DFT results

AlZn<sub>2</sub>Mg<sub>8</sub> (#71) / r²SCAN / distance between the nearest magnesium and zinc atoms 2.80 Å / distance between the nearest magnesium and aluminum atoms 2.96 Å / first-neighbor distance r(Mg–Mg) 2.97 Å
Pd<sub>6</sub>Fe<sub>2</sub>Ge (#69) / r²SCAN / distance between the nearest iron and palladium atoms 2.56 Å / distance between the nearest palladium and germanium atoms 2.57 Å